calcite-type ScBO3 (space group R-3c, No. 167), at p = 3 GPa / GGA-PBEsol / relative volume variation: -1.728 %
AlB2-type NbB2 (space group P6/mmm, No. 191), at p = 6 GPa / GGA-PBEsol / relative volume variation: -1.900 %
NbP (space group I41md), at 6 GPa / GGA-PBEsol / relative volume variation: -2.809 %
AlBP2 (space group P-4m2, No. 115), at p = 20 GPa / GGA-PBEsol / relative volume variation: -12.56 %
α-Ti (space group P63/mmc, No. 194), at p = 15 GPa / GGA-PBEsol / relative volume variation: -9.941 %
delafossite CuGaO2 (space group R-3m, No. 166), at p = 20 GPa / GGA-PBEsol / relative volume variation: -9.738 %
Al2AsSb (space group P-4m2), at 2 GPa / GGA-PBEsol / relative volume variation: -2.991 %
beta-Sn, at p = 8 GPa / GGA-PBEsol / relative volume variation: -10.32 %
hexagonal diamond Si (space group P63/mmc, No. 194), at p = 4 GPa / GGA-PBEsol / relative volume variation: -3.841 %
α-Sc, at p = 4.5 GPa / GGA-PBEsol / relative volume variation: -6.702 %
L11 PtCu (space group R-3m, No. 166), at p = 6 GPa / r²SCAN / relative volume variation: -2.543 %
3R-CuInO2, at p = 6 GPa / GGA-PBEsol / relative volume variation: -4.422 %
delafossite CuAlO2 (space group R-3m, No. 166), at p = 8 GPa / GGA-PBEsol / relative volume variation: -4.146 %
AlB2-type MgB2 (space group P6/mmm), at 5 GPa / GGA-PBEsol / relative volume variation: -3.143 %
YGaN2 (space group P-4m2, No. 115), at p = 2.5 GPa / r²SCAN / relative volume variation: -1.717 %
GaAlN2 (space group R3m, No. 160), at p = 4.5 GPa / GGA-PBEsol / relative volume variation: -2.175 %
hcp Cd, at p = 3 GPa / GGA-PBEsol / relative volume variation: -4.200 %
hexagonal close-packed Y, at p = 2 GPa / GGA-PBEsol / relative volume variation: -4.450 %
AlBNP (space group P3m1), at 4 GPa / GGA-PBEsol / relative volume variation: -2.200 %
ScInN2 (space group P4/mmm, No. 123), at p = 3 GPa / GGA-PBEsol / relative volume variation: -1.474 %
rhombohedral Al4C3, at p = 10 GPa / GGA-PBEsol / relative volume variation: -5.295 %
ZrO2 (space group P42/nmc, No. 137), at p = 5 GPa / GGA-PBEsol / relative volume variation: -2.489 %
3R-CaSi2, at p = 4 GPa / GGA-PBEsol / relative volume variation: -5.327 %
KYS2 (space group R-3m, No. 166), at p = 6 GPa / GGA-PBEsol / relative volume variation: -9.606 %